formula	symmetry	method	high-frequency relative permittivity	vibrational part of the static dielectric constant	index of refraction	optical birefringence	reflectivity below the band gap	electronic polarizability [Å³ per formula unit]
Li10B14O25Cl2	No. 196	DFT-r2SCAN	2.69	5.36	1.64	0.000	0.059	38.1